DFT results

An I interstitial in TiN (Fm-3m) (I on the N site with the host atom pushed off it, p(HI) = p(H$_2$) = 1 bar, assuming no compound formation) was studied in PBEsol on rescaled r2SCAN geometries (remark: not checked against measurements; the small cell strains the interstitial, raising its energy), where its log10 of the solubility in I atoms per host atom (100 °C) equals -199.0, its log10 of the solubility in I atoms per host atom (400 °C) equals -112.6 and its log10 of the solubility in I atoms per host atom (800 °C) equals -72.5.

Within PBEsol on rescaled r2SCAN geometries, I trapped at a vacancy in Cu (Fm-3m) (vacancies in thermal equilibrium, HI and H$_2$ partial pressures of 1 bar each, neglecting compound formation) (remark: not checked against measurements) is found to have a log10 of the solubility in I atoms per host atom (100 °C) of -40.5, a log10 of the solubility in I atoms per host atom (400 °C) of -24.7 and a log10 of the solubility in I atoms per host atom (800 °C) of -17.3.